Formula	Case	Method	Remark	Quadrupole coupling C_Q of ¹⁷O [MHz]	Field-gradient asymmetry η
a-InGaZnO4 (cooling rate 3 K/ps)	O atom (bonded to 1 In, 1 Ga and 1 Zn at 1.86 to 2.05 Å), non-defective cell, melt-quench realization 5	DFT-r2SCAN	such values missed their lab check; a learned potential made the glass	4.63	0.44